Al$_{0.3125}$Ga$_{0.6875}$P/In$_{0.3125}$Ga$_{0.6875}$P interface (substrate: AlP$_{0.9375}$Sb$_{0.0625}$(001)) by HSE06 with spin–orbit coupling -> CBO (In$_{0.3125}$Ga$_{0.6875}$P relative to Al$_{0.3125}$Ga$_{0.6875}$P) 0.236 eV, VBO (Al$_{0.3125}$Ga$_{0.6875}$P relative to In$_{0.3125}$Ga$_{0.6875}$P) -0.221 eV, calculated band gap of Al$_{0.3125}$Ga$_{0.6875}$P 2.100 eV, calculated band gap of In$_{0.3125}$Ga$_{0.6875}$P 2.115 eV
cubic AlAs(110)/tetragonal ZnSnP$_2$(110), coincidence cell 4 by r2SCAN+rVV10 with dielectric-dependent hybrid r2SCAN band edges (remark: this method missed its lab check) -> VBO (AlAs relative to ZnSnP$_2$) -0.32 eV, CBO (AlAs relative to ZnSnP$_2$) 0.14 eV